First-principles data

formula; symmetry; system; method; remark; apparent carrier density from the size of the mean Hall coefficient at 295 K [×10²² cm⁻³]; Hall mobility at 295 K per nm of mean free path [cm²/(V s)]
L12 NbRh3; -; r2SCAN structure; r2SCAN + SOC + Boltzmann transport with a constant mean free path; the same calculation in r2SCAN missed its lab check; 6.47; 1.01
Hf2Ag; I4/mmm, #139; r2SCAN structure; PBEsol + Boltzmann transport with a constant mean free path; the same calculation in r2SCAN missed its lab check; 1.74; 1.84